First-principles data

HSE06 on r2SCAN geometries gives an O atom (bonded to 2 Ga and 1 Zn; 3.59 Å from the defect) at an O vacancy (charge 0; the missing O was bonded to 1 In, 2 Ga and 1 Zn; nearest metals Zn at 1.7 Å, Ga at 1.8 Å, Ga at 1.9 Å, In at 2.5 Å and Zn at 3.7 Å) in a-InGaZnO₄ at a low density of 5.24 g/cm³ (remark: such values missed their lab check; a learned potential made the glass) a quadrupole coupling C_Q of ¹⁷O of 3.75 MHz.